Simulation summary

With HSE06 on r2SCAN geometries, we obtain for an O atom (bonded to 3 Ga; 3.92 Å from the defect) at an O vacancy holding two H (charge +2; as one H on metal and a hydroxyl; the missing O was bonded to 3 Ga; nearest metals Ga at 1.8 Å, Ga at 1.9 Å, Ga at 2.3 Å, Ga at 3.0 Å and Ga at 3.7 Å) in Ga2O3 in the amorphous phase (remark: such values missed their lab check; a learned potential made the glass) a C_Q (e²qQ/h) of ¹⁷O of 7.28 MHz.

With ωB97M-V//ωB97X-D3(BJ), we obtain for gaseous IrO(Me-amd)(CO) (Me-amd: N,N'-dimethylacetamidinate) a multiplicity of the electronic ground state of 3.

With rev-vdW-DF2, we obtain for the reaction SiHCl3* → SiCl3* + H* on Si-terminated MnP-type RhSi(011) (axes b < a < c) precovered with 7.6 Cl per nm² (1.58 nm² cell) (remark: the layer rearranges into a higher form than its reference, and a lower one may exist) a breaking Si-H bond distance at the TS of 1.61 Å, a ν_imag of the transition state (magnitude, slab frozen) of 95 cm^-1, a q_Bader(ads) at the TS of 0.02 e and a change in forward activation energy on including zero-point energy of -0.04 eV.

Calculations on an O atom (bonded to 2 In, 1 Ga and 1 Zn at 1.93 to 2.34 Å) in In-Ga-Zn oxide (amorphous, 3:1:1 metal atomic ratio) (defect-free, quenched sample 7) with r2SCAN (remark: such values missed their lab check; a learned potential made the glass) yield a C_Q (e²qQ/h) of ¹⁷O of 2.39 MHz and an asymmetry parameter of the nuclear quadrupole interaction of 0.26.

Calculations on wurtzite-type GaN with lithium substituted on 8.33% and silicon on 16.7% of the cation sites (stress-free, one quasi-random Ga36Si8Li4N48 cell, lowest unconstrained path found for polarization reversal in 48 formula units) with LDA (remark: not checked against measurements) yield a ΔE_sw (switching barrier) of 125.5 meV per formula unit.

With r2SCAN+rVV10, we obtain for the removal of one surface atom as TiF4(g) on TiO2-terminated tetragonal SrTiO3(001), initially clean, with 14.9 HF nm⁻² adsorbed (1.21 nm² cell) (remark: not checked against measurements; a rebuilt layer, which a real surface needn't reach; an upper bound) a ΔE_removal at the most favorable site found, with any ligands drawn from the surface of 3.47 eV.

With r2SCAN+rVV10, we obtain for the etch step (*Si)2(*SiH)Si• + SF6(g) → (*Si)2(*SiH)SiF + SF5(g) (the dangling bond taking F from SF6) on Si(100)-(2×1), with one H on each dimer atom (1.18 nm² cell) a change in outward dipole moment per cell from the initial surface to the transition state of -0.22 e Å, a Hirshfeld charge on the reacting Si atom at the transition state of 0.08 e, a Hirshfeld charge on the reacting S atom at the transition state of 0.61 e, a Hirshfeld charge on the reacting F atom at the transition state of -0.15 e and a dipole moment change Δμ_z per cell (z pointing out of the surface, after minus before the step, any volatile product removed) of -0.12 e Å.

Calculations on one triplet O2 molecule in Sc2O3 glass (at one cell's bottleneck, in a ring of 4 Sc and 4 O atoms, centred 1.1 Å from the nearest atom of the undisturbed glass, closest contact O to Sc 2.21 Å) with r2SCAN+rVV10 (remark: not checked against measurements; a learned potential made the glass; bonds of the glass change; the search can miss sites where the gas takes an electron or reacts; for the intact gas, which may also react with the glass; the gas is partly an ion, which semilocal DFT favours; some of the gas's spin passes to the glass; one of the path's saddles is unconfirmed, so the barrier may be too low; a lower path may be missing) yield an E_a for permeation (highest transition state on the easiest route through the glass vs. the free gas) of 3.11 eV, a diffusion barrier (highest point on the lowest-barrier path through the glass, relative to the lowest-energy site) of 2.51 eV and a ZPE correction to the activation energy of permeation of 0.04 eV.

With rev-vdW-DF2, we obtain for the reaction Ti(CH3)2Cp2* → Ti(CH2)(CH3)Cp2* + H* on Si-terminated C54-TiSi2(111) precovered with 17.6 Ti per nm² (1.82 nm² cell) (remark: the program warned about an electronic state) a breaking C-H bond distance at the TS of 1.53 Å, a ν_imag of the transition state (magnitude, slab frozen) of 1062 cm^-1, a q_Bader(ads) at the TS of -3.03 e and a change in forward activation energy on including zero-point energy of -0.11 eV.

With HSE06 on r2SCAN+rVV10 geometries, we obtain for wurtzite-type AlN with calcium substituted on 8.33% and titanium on 8.33% of the cation sites ((0001) film at -2% biaxial strain, one quasi-random Al40Ca4Ti4N48 cell, uniform polarization reversal through the layered hexagonal structure) a calculated bandgap energy (at the transition state) of 2.26 eV.

With HSE06, we obtain for a boron dopant on a silicon site adjacent to a magnesium dopant on a silicon site (B(Si)–Mg(Si)) in beta-Si3N4 (charge -2, spin 1/2, about Cs symmetry, nucleus: Mg with 4 N at 1.93 to 2.00 Å, part of the defect, 2.0 Å from the atom with the most spin) (remark: the isotropic part lacks core polarization) a smallest-magnitude principal value of the ²⁵Mg hyperfine tensor of 3.27 MHz, an intermediate-magnitude principal value of the ²⁵Mg hyperfine tensor of 3.59 MHz and a ²⁵Mg principal hyperfine coupling constant of largest magnitude of 3.83 MHz.

Calculations on the removal of one surface atom as ZrCl(g) on Cl adsorbed on clean ZrN(100), coverage 9.5 nm⁻² (0.84 nm² cell) with RPBE//r2SCAN+rVV10 (remark: not checked against measurements; an upper bound) yield a ΔE_removal at the most favorable site found, with any ligands drawn from the surface of 6.04 eV.

With HSE06 on r2SCAN geometries, we obtain for an O atom (bonded to 4 In; 3.10 Å from the defect) at an O vacancy (charge +2; the missing O was bonded to 3 In; nearest metals In at 2.2 Å, In at 2.3 Å, In at 2.4 Å, In at 3.1 Å and In at 3.2 Å) in In2O3 in the amorphous phase (remark: such values missed their lab check; a learned potential made the glass) a C_Q (e²qQ/h) of ¹⁷O of -2.73 MHz.

With HSE06 (partly with r2SCAN force constants) + T-matrix and Boltzmann transport, we obtain for Ag on Ga's site in ZnInGaO4 (R3m) (ordered model, neutral, 1e20 defects/cm³, averaged over directions) (remark: the same calculation in r2SCAN missed its lab check; the real, disordered material conducts heat much less well; probably a little high, from the phonon mesh) a lattice thermal conductivity reduction at 300 K of 20 % and a 1/κ_defective − 1/κ_pristine at 300 K of 10 m K/kW.

With HSE06 on r2SCAN geometries, we obtain for an In atom (bonded to 6 O at 2.03 to 2.45 Å) in In-Ga-Zn oxide (amorphous, 2:1:3 metal atomic ratio) (defect-free, quenched sample 4) (remark: such values missed their lab check, which had only other elements; a learned potential made the glass) a ¹¹⁵In NMR quadrupolar coupling parameter C_Q of -347 MHz.

Calculations on CaTiO3 (perovskite, 8 f.u. cell, 1 Ce in place of Ti) (stress-free, space group P1, pseudocubic axes a ≤ b ≤ c, single domain at 0 K and fixed strain) with LDA (remark: the same calculation in r2SCAN+rVV10 missed its lab check; the cell is polar, so this may be a frozen ferroelectric's response; r2SCAN+rVV10 overestimates undoped CaTiO3's permittivity) yield a lowest principal static dielectric constant of 55.5, a median eigenvalue of the static permittivity tensor ε_s of 67.7 and a static relative permittivity ε_r (maximum principal value) of 79.7.